formula, symmetry, system, method, remark, result
O7PV3, -, "(11-20)-oriented slab, about 8 Å thick (on the ordered crystal's own axes)", HSE06, -, net magnetization 0.55 μ_B/atom
orthorhombic Br2Cl2CuRb2 (001) surface, Cmce, 7.1 Å film, PBEsol, -, valence band maximum below the vacuum level 5.90 eV
tetragonal Ag5InSn, P4/mmm, "point defect Ge_Sn, 1 in 4", PBEsol, doubtful: it relaxed to a cell whose proportions differ from the given one's by over 8%, substitution energy 0.42 eV
orthorhombic Mg3SSe2 (001) surface, Immm, 11.4 Å film, HSE06, -, calculated electronic band gap 2.18 eV
orthorhombic Ag3Al4Co4CuNi4, Immm, -, HSE03, doubtful: it relaxed to a cell whose proportions differ from the given one's by over 8%, net magnetization 0.45 μ_B/atom
tetragonal LaMg5Sr4 (110) surface, P4/mmm, 11.5 Å film, r²SCAN, -, WF 2.81 eV
rhombohedral MgO8V2Zn3, R-3m, -, MACE-MPA-0 (machine-learned potential), -, compression modulus 154 GPa
PbB2ZrO6, R-3, "Bi substituting for Pb, 1 in 7", PBEsol, -, total spin moment per cell 1 μB; largest atomic spin magnetic moment 0.294 μB
tetragonal Au3InSb2 (110) surface, I4/mmm, 8.4 Å film, LDA, doubtful, DOS within ~0.2 eV of EF 0.415 states/eV per atom
cubic CoInRhSc (110) surface, F-43m, 6.6 Å film, PBEsol, -, surface formation energy 1.73 J/m²
Ir2Co2PtAl5, C2/m, "neutral Al vacancy (next to 6 Al, 3 Co, 3 Ir and 2 Pt), 30-atom cell", HSEsol, -, DOS within ~0.4 eV of EF 0.277 states/eV per atom
Nb3Pd, -, "(010)-oriented slab, about 9 Å thick ({110} on the underlying cubic axes), with V for the outermost Nb", PBEsol, doubtful, largest atomic spin magnetic moment 0.705 μB
tetragonal CoIrSi2Sr, I-4m2, -, MS1, -, DOS within ~0.4 eV of EF 0.314 states/eV per atom
FeB-type SiTi, -, -, PBEsol, -, DOS within ~0.2 eV of EF 0.298 states/eV per atom
tetragonal AlSc2Si2, P4/mbm, -, r²SCAN, -, a-axis lattice constant 6.574 Å; lattice parameter c 4.010 Å; calculated density 3.316 g/cm³; mean NN distance 2.546 Å; shortest interatomic contact 2.347 Å
orthorhombic PdTa2, Fmmm, -, r²SCAN+SOC, -, DOS within ~0.4 eV of EF 0.759 states/eV per atom